{"compound": "WZ AlAs", "system": "(11-20) surface plane, 10.0 Å thick", "method": "HSE06@PBE", "calculated energy gap [eV]": 2.21, "experiment": "bulk AlAs (F-43m): band gap = 2.16 eV (298 K)"}
{"compound": "B2 KCl", "system": "(110) surface plane, 10.6 Å thick", "method": "r2SCAN", "calculated energy gap [eV]": 5.09, "experiment": "bulk KCl (NaCl structure, Fm-3m): band gap = 8.48 eV"}
{"compound": "B2 ZnTi", "system": "(110) surface plane, 8.8 Å thick", "method": "optB88-vdW", "calculated energy gap [eV]": 0.00}
{"compound": "NaBO2", "space_group": "P21/c", "method": "HSE06", "calculated energy gap [eV]": 5.96}